Computed values

intact Al–O bond close to the Al2SiO5/GaN(0001) interface, 1.4 Å into the amorphous Al2SiO5 from interface 1, the Ga face, (0001), of GaN against Al2SiO5, total charge 0, reaction: among the atoms of Al-O + HF, a step that breaks O-H, O-Al, O-Al, Al-F, Al-O and Al-F and forms O-H, Al-O, Al-F and Al-O
functional: RPBE
remark: one path at one site in one model; an end point may not be fully relaxed; not checked against measurements
energy of the initial state relative to the neutral site alone and HF in the gas: 1.25 eV

a-In–Ga–Zn–O with cation ratio In:Ga:Zn = 1:4:1, Ga atom (bonded to 6 O; 3.74 Å from the defect) at an O vacancy (charge +2; the missing O was bonded to 1 In, 2 Ga and 1 Zn; nearest metals In at 2.4 Å, Ga at 2.5 Å, Zn at 2.7 Å, Ga at 2.8 Å and Zn at 3.2 Å)
functional: DFT-r2SCAN
remark: not checked against measurements; a learned potential made the glass; includes a lasting rearrangement of the glass; without the cell's charged background, about 0.2 eV higher per unit of positive charge; with the core hole its sign may differ
initial-state Ga 1s binding-energy shift (relative to its element's mean in the defect-free film): -0.14 eV
initial-state Ga 1s binding-energy shift (relative to the same atom without the defect): -0.10 eV

Ti (P63/mmc), open step edge parallel to [1-100] between (0001) terraces, stepped (1 1 -2 11) face without reconstruction, monolayer steps, 8.0 Å terrace width, two alternating step edges averaged
functional: RPBE on rescaled PBEsol geometries
remark: the same calculation in r2SCAN+rVV10 missed its lab check
step formation energy per period: 416 meV
step formation energy per length: 81.0 meV/Å

Si2=N• dangling bond near the Si3N4/Si(001) interface, 3.0 Å into the amorphous Si3N4 from interface 1, total charge 0, reaction: N-H + H′2 → N-H′ + HH′
functional: HISS + transition-state theory with a kT/h prefactor
remark: one path at one site in one model; not checked against measurements
log10 of the zero-point-corrected forward rate per second (at 125 °C): -14.7
log10 of the zero-point-corrected forward rate per second (at 400 °C): -3.2

SiO2(101) (α-cristobalite, 4.9 single silanols/nm²), band of the O-H stretch of hydrogen-bonded OH bonded to Si (one mode per cell) at the reacting site before the step O-HfCl3* + H2Se → O-HfCl2(SeH)* + HCl (earlier: HfCl4 binds at O-H and loses Cl as HCl), 1.6 nm² surface cell
functional: HSE06-D3(BJ)
mean length of the stretching bonds: 0.966 Å

Ti diffusion along the Σ5 (210)[001] symmetric tilt grain boundary in bcc W
functional: RPBE
remark: the same calculation in r2SCAN missed its lab check; may depend on the cell's width
migration barrier of the pair of substitutional Ti and a vacancy on W sites (along [001]): 2.72 eV
migration barrier of the Ti interstitial or interstitialcy (along [1-20]): 2.51 eV

BaZrO3 (perovskite, 8 f.u. cell, 1 In in place of Zr, 1 F in place of O), Pm-symmetry configuration, lowest in energy of those found, stress σ = 0
functional: DFT-PBEsol
remark: not checked against measurements; its symmetry isn't settled
computed band gap: 3.19 eV

monoclinic Ga2O3, oxygen-site selenium, charge +3, spin 1/2, on the O site with 3 Ga at a mean 1.91 Å, about C1 symmetry, nucleus: Ga with 4 O at 1.81 to 1.89 Å, 3.1 Å from the atom with the most spin
functional: DFT-HSE06
remark: this charge is never the stable one; the sign means little, as η is near 1
quadrupole coupling eQVzz/h of ⁶⁹Ga: 14.3 MHz
field-gradient asymmetry η: 0.95

freestanding monolayer 2H-WSe2 with NH3 at the Se site
functional: r²SCAN+rVV10
most stable charge with Fermi level in mid gap: 0.00 e

individual W adatom on Rh(111) at +3% (tensile) in-plane biaxial strain
functional: DFT-PBEsol
distance to the nearest Rh atom (at its lowest site): 2.28 Å
height above the clean surface's outermost atom (at its lowest site): 1.49 Å
Bader charge (at its lowest site): 0.76 e
magnitude of its Hirshfeld spin moment (at its lowest site): 0.00 μB
energy in the hcp hollow less that in the fcc hollow: -0.154 eV

β-Si3N4(0001) with a mixed termination of 6.0 NH2 nm⁻² and 6.0 NH nm⁻², etch step (*N)2(*NH)Si(CH3) + HF(g) + H2O(g) → (*N)2SiF(CH3)···*NH2 + H2O(g) (HF adding across the Si-N back bond (to *NH), with H2O as the proton's relay), cell area 1.50 nm²
functional: rev-vdW-DF2//r²SCAN+rVV10
remark: r2SCAN+rVV10 missed its lab check on barriers; a better way to the gas may need less; a proton is already shared or passed in the adsorbed state
overall barrier (largest rise from any state to a later one, desorption included): 1.95 eV

amorphous In-Ga oxide (In:Ga = 2:1), O atom (bonded to 3 In and 1 Ga at 1.98 to 2.27 Å), defect-free, quenched sample 8
functional: HSE06 on r²SCAN geometries
remark: such values missed their lab check; a learned potential made the glass
quadrupole coupling C_Q of ¹⁷O: 2.93 MHz